Calculated properties

| formula | system | method | H-Cl distance (forming bond) [angstrom] | Mayer bond order of the forming H-Cl bond |
|---|---|---|---|---|
| first-order saddle point on the gas-phase protolysis pathway from GeClI3 + HI to GeI4 + HCl | on the singlet potential energy surface | ωB97X-D3(BJ) | 1.45 | 0.59 |